Simulation summary

tetragonal Hf5RhSb2 in I4/mcm was studied in PET-MAD-S 1.6 (machine-learned potential), where its atomic volume equals 20.6 Å3/atom.

tetragonal Fe5B2Ge in I4/mcm was studied in DFT-PBEsol, where its atomic volume equals 9.9 Å3/atom.

monoclinic CdHg3Zn6S10 in Pm was studied in DFT-PBEsol, where its atomic volume equals 21.5 Å3/atom.

tetragonal U2Ir2In in P4/mbm was studied in CHGNet 0.3.0 (machine-learned potential), where its atomic volume equals 21.0 Å3/atom.

trigonal Rb2LiMnH6 in P-3m1 was studied in hybrid DFT (HSE06), where its atomic volume equals 14.9 Å3/atom.

MgNbFeNi in F-43m was studied in PET-OMat-S (machine-learned potential), where its atomic volume equals 14.1 Å3/atom.

monoclinic Rh2Pt4In5Sn3 in Pm was studied in PET-OMat-S (machine-learned potential), where its atomic volume equals 21.5 Å3/atom.

Within DFT-PBEsol, tetragonal Zr4GaB in P4/mcc is found to have an atomic volume of 17.9 Å3/atom.

Within DFT-PBEsol, Ir4Sb4TeS3 in R3 is found to have an atomic volume of 19.2 Å3/atom.

Within rev-vdW-DF2, trigonal Ga3Bi2SbSe6Te3 in P31m is found to have an atomic volume of 26.9 Å3/atom.

Within DFT (r2SCAN), K2Mg2CuAgSe4 in P-1 is found to have an atomic volume of 26.9 Å3/atom.

orthorhombic MgCd3Te2Se2 in Cmm2 was studied in DFT (LDA), where its atomic volume equals 29.4 Å3/atom.